wurtzite aluminum nitride (space group P6<sub>3</sub>mc, No. 186), lithium–titanium defect pair (Li<sub>Al</sub>–Ti<sub>Al</sub>), charge 0, spin 1/2, about Cs symmetry, nucleus: Li with 4 N at 1.94 to 2.34 Å, part of the defect, 2.34 Å from the atom with the most spin by DD-PBE0 on HSE06 geometries → isotropic hyperfine constant a(⁷Li) -7.36 MHz, anisotropic ⁷Li hyperfine constant b (A∥ = a + 2b) 2.78 MHz, ⁷Li quadrupolar coupling constant C<sub>Q</sub> -0.37 MHz, spin density integrated over the atom's Voronoi cell 0.024 electrons
beta-Ga2O3 (space group C2/m), Al on Ga's site next to Li on Ga's site, charge 0, spin 1, on the Ga site with 4 O at a mean 1.84 Å and the Ga site with 6 O at a mean 2.00 Å, about C1 symmetry, nucleus: Li with 4 O at 1.84 to 1.98 Å, part of the defect, 1.96 Å from the atom with the most spin by PBEsol on HSE06 geometries → isotropic hyperfine constant a(⁷Li) -2.35 MHz, anisotropic ⁷Li hyperfine constant b (A∥ = a + 2b) -0.69 MHz, ⁷Li quadrupolar coupling constant C<sub>Q</sub> 0.20 MHz, spin density integrated over the atom's Voronoi cell -0.006 electrons